[AM05] MoWPt4NiSi5 in Pm (remark: doubtful: it includes the strain energy of another functional's geometry): mixing enthalpy with respect to Pm Mo2Pt4NiSi5 and Pm W2Pt4NiSi5 = -4.442 meV per atom